Simulation summary

formula	space group	system	functional	remark	result
amorphous ternary oxide containing gallium and zinc in a mole ratio of 1 to 5	-	O atom (neighbours Ga at 1.90 Å (which has 4 O), Zn at 2.00 Å (4 O), Zn at 2.03 Å (4 O), Zn at 2.12 Å (4 O)), defect-free, quenched sample 5, 1 eV broadening, energy scale calibrated to ZnO's measured peak	r²SCAN with a full core hole	such values missed their lab check; a learned potential made the glass	rising-edge energy at 0.25 Mb in the O K-edge absorption spectrum 532.61 eV; O K-edge XAS centroid (528–548 eV) 538.60 eV; photon energy of the 1st of 2 absorption maxima at the oxygen K edge 534.3 eV; absorption peak position E_peak at the O K edge (peak 2 of 2) 544.7 eV
Y2O3(111) (bixbyite, hydroxylated, bridging OH: 3.1 nm⁻²)	-	surface Y atom (bonded to 5 O, and to O of the adsorbate; 1.5 Å below the adsorbate-free surface's top heavy atom) beside reacted acetylacetone (enol) (split into C5H7O2 (on Y) and H (on O)), coverage 0.52 per nm²	PBEsol ΔSCF on r²SCAN+rVV10 geometries	its lab check passed, but had no case like this; other products may be lower; less sure for a transition metal in a compound	Y 3d5/2 binding energy shift relative to the substrate peak 0.37 eV
reaction Ru(dmbd)(CO)3* → Ru(dmbd)(CO)2* + CO* on Al-terminated RuAl(100) precovered with 1.2 dmbd per nm²	-	1.61 nm² cell, dmbd: 2,3-dimethylbutadiene	rev-vdW-DF2	this method missed its lab check on clean surfaces' barriers; the barrier may be far too high, as the path may not begin at the reactant's lowest pose; the saddle has no imaginary mode on a rigid slab; it binds differently on the clean surface	transition-state energy relative to that on the clean surface, both referenced to the gas phase 0.18 eV
amorphous ternary oxide containing gallium and zinc in a mole ratio of 1 to 1	-	O atom (bonded to 2 Ga and 1 Zn; 2.79 Å from the defect) at an O vacancy with one H 4.0 Å away (charge -1; as H on metal; the missing O was bonded to 2 Ga and 2 Zn; the metals nearest to the vacant site are Ga at 1.3 Å, Zn at 1.8 Å, Zn at 2.1 Å, Zn at 3.2 Å and Zn at 3.4 Å)	LAK on r²SCAN geometries	such values missed their lab check; a learned potential made the glass; metals trap two of the electrons; the sign means little, as η is near 1	¹⁷O C_Q 4.46 MHz
interstitial H atom close to the interface between SiO2 and 4H-SiC(11-20)	-	2.2 Å into the amorphous SiO2 from interface 1, bonded to 1 O at charge +1, bonded to 1 O at charge -1	HISS	one site in one model; includes a wider rearrangement of the stack; the defect moves or rebonds away from this site; the H stays a proton, with its electrons on the stack's own atoms; its depth differs with its charge; the same calculation in HSE06 missed its lab check	disproportionation energy U_eff for 2 D^q → D^(q+1) + D^(q−1), q = 0 -1.71 eV
β-gallium(III) oxide	C2/m	Ir_Ga, charge +2, spin 1, on the Ga site with 6 O at a mean 2.00 Å, about Cs symmetry, nucleus: Ga with 6 O at 1.90 to 2.21 Å, 3.17 Å from the atom with the most spin, mean of 2 alike	HSE06	the isotropic part lacks core polarization	A_iso(⁶⁹Ga) 14.1 MHz; ⁶⁹Ga anisotropic hyperfine parameter b (A∥ = a + 2b) 1.51 MHz
initially bare hexagonal La2O3(0001), after replacing 1.7 O per nm² by 2 Br each	-	reaction O(surface) + 2 HBr(g) → 2 Br(surface) + H2O(g), 1.20 nm² cell	RPBE//r²SCAN+rVV10	not checked against measurements	average reaction energy from zero to this coverage -1.91 eV; average reaction energy from 0.8 per nm² to this coverage -1.99 eV
a-In–Ga–Zn–O with cation ratio In:Ga:Zn = 1:1:4	-	O atom (bonded to 4 Zn; 3.51 Å from the defect) at an O vacancy holding one H (charge -1; as H on metal; the missing O was bonded to 1 In and 2 Zn; nearest metals Zn at 1.6 Å, Zn at 1.8 Å, In at 1.8 Å, In at 2.8 Å and Zn at 2.8 Å)	r2SCAN	such values missed their lab check; a learned potential made the glass; metals trap two of the electrons, and in HSE06 such forms are almost never as stable as charge +1	¹⁷O C_Q 0.93 MHz; η_Q 0.64